First-principles data

Calculations on ordered Hf₂.₅Ti₀.₅In₂ (P4/mmm) with DFT-r2SCAN yield a nearest neighbours (Hf–Ti) of 3.01 Å, a nearest neighbours (Hf–Hf) of 3.09 Å and a nearest neighbours (In–In) of 3.09 Å.

With DFT-r2SCAN, we obtain for Zr₆BP₂ (P-62m) a colour CIELAB (L*) of 81, a colour CIELAB (a*) of -7, a colour CIELAB (b*) of 16 and a colour CIELAB (C*) of 17.